Calculations on the reaction Ru(dmpd)2(g) + 28 N2O(g) → Ru(s) + 14 CO2(g) + 11 H2(g) + 28 N2(g) (dmpd: 2,4-dimethylpentadienyl) with RPBE//rev-vdW-DF2 (remark: this method missed its lab check, putting depositions too far uphill) yield an electronic energy change of the reaction, ΔE of -65.12 eV, a Gibbs free energy of reaction at 200 °C and 1 bar partial pressure of each gas of -84.30 eV, a Gibbs free energy of reaction at 300 °C and 1 bar partial pressure of each gas of -87.62 eV and a Gibbs free energy of reaction at 400 °C and 1 bar partial pressure of each gas of -91.02 eV.
Calculations on the reaction MoH2Cp2(g) + 4 H2(g) → Mo(s) + 5 C2H4(g) with rev-vdW-DF2 (remark: this method missed its lab check, putting depositions too far uphill) yield an electronic energy change of the reaction, ΔE of -0.02 eV, a Gibbs free energy of reaction at 200 °C and 1 bar partial pressure of each gas of -0.22 eV, a Gibbs free energy of reaction at 300 °C and 1 bar partial pressure of each gas of -0.40 eV and a Gibbs free energy of reaction at 400 °C and 1 bar partial pressure of each gas of -0.56 eV.
Calculations on the reaction Rh(acac)(cod)(g) + 53/4 O2(g) → Rh(s) + 13 CO2(g) + 7 H2(g) + 5/2 H2O(g) (acac: acetylacetonate, cod: 1,5-cyclooctadiene) with r2SCAN+rVV10//rev-vdW-DF2 (remark: this method missed its lab check, putting depositions too far uphill) yield an electronic energy change of the reaction, ΔE of -50.76 eV, a Gibbs free energy of reaction at 200 °C and 1 bar partial pressure of each gas of -56.64 eV, a Gibbs free energy of reaction at 300 °C and 1 bar partial pressure of each gas of -57.65 eV and a Gibbs free energy of reaction at 400 °C and 1 bar partial pressure of each gas of -58.69 eV.